Simulation summary

formula, symmetry, system, experiment, theory, calculated VBM–CBM gap [eV]
perovskite KZnF3, Pm-3m, +2% axial strain along [001] at fixed cross-section, -, GGA-PBE, 3.8
tetragonal Ba2SrPbHf4O12, I4/mmm, under uniaxial strain of -2.4% in the [100] direction, -, r²SCAN, 4.2
KLiNb2O6, R3, "-3% biaxial strain in the (0001) plane, other dimensions held", -, HSE06@PBE, 6.0
orthorhombic ordered Sc0.8In0.2N, Immm, -, -, LDA, 0.5
monoclinic ordered GeS0.25Se0.5Te0.25, Pm, "biaxially strained by +2% in the (001) plane, cell otherwise fixed", -, PBE0@PBE, 1.9
Ni2In-type Mg2Sn, P63/mmc, -, "Mg2Sn (Fm-3m): band gap = 0.33 eV (0 K, indirect)", GGA-PBEsol, 0.0
cubic ordered Ge0.5Sn2.5N4, F-43m, under uniaxial strain of -1.5% in the [001] direction, -, r²SCAN, 0.8
cubic Sb2Sn2O7, Fd-3m, -, -, GGA-PBE, 2.0